Simulation summary

We ran HSE06 ΔSCF on HSE06+D3(BJ) geometries on an O atom (bonded to 2 H at 1.00 to 1.01 Å and 1 Al at 1.99 Å; 2.3 Å from the defect's centre; 1.0 Å into the amorphous Al2O3 from the interface) at an O dangling bond (backed by one Al) (charge -1; 1.4 Å into the amorphous Al2O3 from the interface) in a stack of a-Al2O3-coated WSe2 monolayer (remark: atoms' shifts narrowly missed their lab check; one small model of the interface; includes a wider rearrangement of the stack; a bond of the stack has broken) and found that its ΔEB(O 1s) relative to the same atom in the defect-free system is 0.86 eV.
When an O atom (bonded to H and C, and to Mo of the surface) of intact adsorbed 2,2,6,6-tetramethyl-3,5-heptanedione (enol) on adsorbate-free Mo(110) (0.65 nm⁻² coverage) is calculated with r2SCAN on r2SCAN+rVV10 geometries, the Bader effective charge of oxygen in the ground state is -1.22 e, the QTAIM charge of O in the presence of the core hole, including the hole's charge is -0.82 e and the gain in QTAIM electron population of the adsorbate due to the core hole (exaggerates the charge transfer) is 0.64.